DFT results

potassium yttrium tin oxide KYSn2O6 [P4/mmm, #123] / DFT-PBE / effective mass of electrons: 0.20 m_0
CsGeI2Br [Pmmm, #47], +2% biaxial strain in the (001) plane, other dimensions held / DFT-PBE / effective mass of electrons: 0.22 m_0
Sc2InGaS6 [Cm], -2% biaxial strain in the (001) plane / r2SCAN+rVV10 / effective mass of electrons: 0.55 m_0
strontium bismuth tantalum oxide Sr2BiTaO6 [Pmm2, #25] / DFT-PBE / effective mass of electrons: 2.10 m_0
Li2HOI [Pnma, #62] / DFT-PBEsol / effective mass of electrons: 0.40 m_0
strontium hafnium titanium oxide Sr2HfTiO6 [P4/m, #83] / PBE+U / effective mass of electrons: 0.65 m_0
AlGa2P2As [P3m1, #156] / PW91 / effective mass of electrons: 0.10 m_0
Cs2LiIrC6N6 [Fm-3m], +2.4% biaxial strain in the (001) plane / DFT (LDA) / effective mass of electrons: 1.54 m_0
lead fluoride PbF2 [P4_12_12, #92] / DFT (r2SCAN) / effective mass of electrons: 0.69 m_0
bismuth iron aluminum oxide Bi2FeAlO6 [R3, #146], +2% biaxial strain in the (0001) plane / DFT (r2SCAN) (remark: not the ground state; doubtful: two programs disagree under PBEsol) / effective mass of electrons: 2.53 m_0
scandium indium gallium nitride Sc2In2GaN5 [R3m, #160], +1.5% biaxial strain in the (0001) plane, other dimensions held / TPSS / effective mass of electrons: 0.19 m_0
GeSiO4 [P6_3, #173], at 12 GPa / DFT-PBE / effective mass of electrons: 0.52 m_0